tetragonal TaNi₃, -3.6% biaxial strain in the (001) plane by LDA => lowest optical phonon at the zone centre (negative if imaginary) 158.6 cm⁻¹
Zn₂InSb₂ (space group P3̄m1) by PET-OMat-S (machine-learned potential) => lowest optical phonon at the zone centre (negative if imaginary) 41.38 cm⁻¹
Ga₃NSb₂ (space group I4̄m2), on the lattice of In3NSb2 by PBEsol => lowest optical phonon at the zone centre (negative if imaginary) -159.0 cm⁻¹
CrB-type calcium monosilicide by PBEsol => lowest optical phonon at the zone centre (negative if imaginary) 150.9 cm⁻¹, electron-phonon coupling constant λ 0.252, electrons' mean free path at 300 K 8.745 nm
Sr₄N₂HI (space group R3̄m) by PBEsol => lowest optical phonon at the zone centre (negative if imaginary) 41.87 cm⁻¹, mean electronic relative permittivity 5.788, long-wavelength refractive index (mean over directions) 2.406, birefringence (extraordinary less ordinary index) -0.016
ordered In₀.₅Al₀.₅P (space group P4̄m2) by r2SCAN => lowest optical phonon at the zone centre (negative if imaginary) 108.3 cm⁻¹, mean lattice thermal conductivity at 300 K 38.64 W/(m K), lattice thermal conductivity across the c axis at 300 K 42.91 W/(m K), lattice thermal conductivity along the c axis at 300 K 30.11 W/(m K), mean lattice thermal conductivity at 300 K with a single isotope of each element 38.75 W/(m K)
NiIn2 (space group Fm-3m) by BLYP => lowest optical phonon at the zone centre (negative if imaginary) 116.1 cm⁻¹
orthorhombic tin selenide (space group Pnma), -0.8% uniaxial strain along [100] by rVV10 => lowest optical phonon at the zone centre (negative if imaginary) 25.82 cm⁻¹